Compound  Space group  Case  Functional  Remark  Result
clean In₀.₅Ga₀.₅As(110) surface  -  etch step *InCl2 + Cl2(g) → *InCl2-Cl + Cl (on 1 As and 1 In), where Cl is shared with In (Cl2 splitting its Cl-Cl bond; once the site has reacted with 2 Cl2), surface area of 1.46 nm² per cell  HSE06-D3(BJ)//r2SCAN+rVV10  not checked against measurements; the alloy is an ordered stand-in  energy of reaction ΔEr for the same dissociation to the most energetically favorable product found (referenced to separated reactants, bonding not necessarily as written) -2.70 eV
NH₂/NH-terminated β-Si₃N₄(0001) (6.0 NH₂ nm⁻², 6.0 NH nm⁻²)  -  band of the free N-H stretch of hydrogen-bonded NH2 bonded to Hf and Si (one mode per cell) at the reacting site after the step N-HfCl2(NH2)* + NH3 → N-HfCl(NH2)2* + HCl (earlier: HfCl4 binds at N-H and loses Cl as HCl, then NH3 replaces the grafted group's Cl with NH2, releasing HCl), in-plane cell area of 1.5 nm²  PBEsol  such values missed their lab check in r2SCAN+rVV10; the product may have lower forms  harmonic frequency 3370 cm⁻¹
H-loss step CH₃CCHCCH* → CH₂CCHCCH* + H* on the ScSi(010) slab (Sc/Si-terminated, bulk cell edges c < a < b)  -  -  harmonic transition-state theory on optB88-vdW//rev-vdW-DF2  the same calculation in rev-vdW-DF2 missed its lab check on barriers  log10(kf/s⁻¹) at 200 °C 5.5; log10(kf/s⁻¹) at 300 °C 6.7; log10(kf/s⁻¹) at 400 °C 7.6; log10(k_rev/s⁻¹) at 300 °C, per site at unit coverages 6.6
the transition state in the aqueous cleavage of the Zr-O bond of Zr(OH)3-OZr(OH)3 (a cluster model of ZrO2) by OH⁻  -  3 further explicit waters, etchant at 1 mol/L, hydrolysis; at this point: Zr-O breaks  B3LYP-D4/C-PCM  -  magnitude of the imaginary frequency ν‡ 72 cm⁻¹
2D PbGeSSe sheet with the SnS prototype structure, Ge and S on the upper face and Pb and Se on the lower face  -  in a form that is relaxed from a start with the two planes slid opposite ways, and the metals close together between the chalcogens, on the polar form's lattice  r2SCAN+rVV10  not checked against measurements  energy difference ΔE relative to the polar phase 202.63 meV per 4-atom cell
aqueous equilibrium [Ce(H2O)9]⁴⁺ + C2H4O7P2⁴⁻ ⇌ [Ce(C2H5O7P2)(OH)(H2O)4] + 4 H2O  -  ligand, in any protonation state: 1-hydroxyethane-1,1-diphosphonate  r2SCAN-D4/SMD//B3LYP-D4 with 12 explicit outer waters  the same calculation in ωB97M-V/SMD missed its lab check; the method's mean absolute error on like measurements is 2.9 log units  log10 of the stability constant at 25 °C 32.3
C  Fd-3m  N on C's site next to Sn on C's site, charge +1, atom: N with 3 C at 1.51 Å and 1 Sn at 1.91 Å, part of the defect  r2SCAN ΔSCF  such values missed their lab check; one k-point can split like atoms by about 0.3 eV  N 1s BE shift referenced to the nitrogen-on-carbon defect with charge +1 -1.37 eV; initial-state contribution to the N 1s core-level shift relative to substitutional N on the C site in charge state +1 -1.60 eV; core-hole screening contribution to the N 1s binding-energy shift with respect to substitutional N_C with charge +1 0.23 eV
alpha-Al₂O₃  -  La_Al-Si_Al associate, charge -1, C1 symmetry, atom: the defect's Si, with 3 O as neighbours  r2SCAN  -  Einstein frequency along the stiffest axis (all other atoms fixed) 600 cm⁻¹; Einstein-oscillator wavenumber ν̃_E for one atom vibrating along its second-stiffest axis in an otherwise rigid lattice 565 cm⁻¹; lowest principal Einstein frequency of the atom with the rest of the lattice held fixed 513 cm⁻¹
splitting of RuO₃(OH)* into RuO₃* + OH* on the mixed aluminum/ruthenium-terminated RuAl(110) surface  -  -  harmonic transition-state theory on rev-vdW-DF2  this method missed its lab check on barriers; further bonds break past the saddle  log10(kf/s⁻¹) at 200 °C 11.5; log10(kf/s⁻¹) at 300 °C 11.7; log10(kf/s⁻¹) at 400 °C 11.8; log10(k_rev/s⁻¹) at 300 °C, per site at unit coverages 9.6
lone vanadium atom on a free-standing one-layer 1T-TiS₂ membrane with one missing S atom in the top face  -  landing site for approach from below  r2SCAN+rVV10  -  Bader charge on the V atom 1.26 e; Hirshfeld spin moment of V 2.61 Bohr magnetons; total spin magnetic moment 1.01 Bohr magnetons; closest V–S distance 2.30 Å
α-cristobalite SiO2(101) with 4.9 single silanols per nm²  -  band of the rock of CH3 bonded to N (mixed with the bend of NH bonded to Hf and N; the lower in wavenumber of 2 such; one mode per cell) at the reacting site after the step O-HfCl3* + Me2NNH2 → O-HfCl2(NHNMe2)* + HCl (earlier: HfCl4 binds at O-H and loses Cl as HCl), 1.6 nm² cell  r2SCAN+rVV10  not checked against measurements; the product may have lower forms  per-cell infrared absorption intensity for light polarized normal to the surface 0.1 km/mol
a-HfO₂ on a-In₂O₃  -  In atom (bonded to 4 O at 2.02 to 2.34 Å and 1 N at 2.17 Å; bonded to the added N; 2.2 Å into the amorphous In2O3 from the interface) at an O vacancy with 2 N in place of 2 O beside it (charge +3; spin moment 1 μB; 1.0 Å into the amorphous In2O3 from the interface) in a stack  r2SCAN ΔSCF on HSE06 geometries  atoms' shifts narrowly missed their lab check; one small model of the interface; the mean of any spin-split line; includes a wider rearrangement of the stack; an unsure alignment; atoms move off their sites; the defect has rebonded away from its first site  In 3d binding energy shift relative to the average inside the defect-free amorphous In₂O₃ 0.13 eV